ZrPt$_2$S$_2$Se$_4$ in #8 was studied in HSE06+D3, where its calculated minimum vertical band gap equals 1.521 eV. ordered HfS$_{1.6}$Se$_{0.4}$ in #12 was studied in HSE06+D3(BJ), where its calculated minimum vertical band gap equals 1.826 eV and its m$_h$* (harmonic average over directions) equals 0.424 m0. Within MS0, a slab model of the (100) surface of KAuBr$_3$ (thickness: approx. 11 Å, indexing: ordered cell) is found to have a calculated minimum vertical band gap of 0.608 eV. The (100) surface plane of ordered In$_{0.6}$Al$_{0.4}$Sb in #119 (6.8 Å thick film) was studied in HSE06, where its calculated minimum vertical band gap equals 1.040 eV. The (010) surface of HgSn3SbP in P21/m (4.0 Å film) was studied in r²SCAN, where its calculated minimum vertical band gap equals 0.381 eV. Pb$_3$Sn$_2$S$_5$ in #12 was studied in HSE06, where its calculated minimum vertical band gap equals 0.291 eV. Within HSE06, the (10$\bar{1}$0) surface plane of HgPo (mercury polonide) in #152 (5.3 Å thick film) is found to have a calculated minimum vertical band gap of 1.018 eV. Within HISS+SOC, Sr$_4$BiBr$_5$ in #12 is found to have a calculated minimum vertical band gap of 1.830 eV and a m$_h$* (harmonic average over directions) of 0.512 m0. Within vdW-DF3-opt1, the (11-20) surface of BeCdHgS3 in P3m1 (7.8 Å film) is found to have a calculated minimum vertical band gap of 1.554 eV. Within HSE06, ordered Cd$_{0.8}$Hg$_{0.2}$S in #44 is found to have a calculated minimum vertical band gap of 1.705 eV. The (001) surface plane of pyrite-type GeN$_2$ (9.4 Å thick film) was studied in PBEsol, where its calculated minimum vertical band gap equals 1.691 eV. The (010) surface plane of K$_5$AuCl$_4$ in #12 (6.7 Å thick film) was studied in HSE06, where its calculated minimum vertical band gap equals 3.548 eV. The (11$\bar{2}$0) surface plane of Ca$_2$MgO$_3$ in #164 (9.7 Å thick film) was studied in PBEsol, where its calculated minimum vertical band gap equals 2.447 eV. The (100) surface plane of Al$_2$BP$_3$ in #44 (5.4 Å thick film) was studied in HSE12s, where its calculated minimum vertical band gap equals 0.977 eV. The (010) surface plane of ordered Ga$_{0.8}$Al$_{0.2}$P$_{0.6}$Sb$_{0.4}$ in #8 (8.1 Å thick film) was studied in HSE06, where its calculated minimum vertical band gap equals 1.778 eV. Sr2VN3 in C2/c was studied in rMS-RPBEl, where its calculated minimum vertical band gap equals 1.792 eV.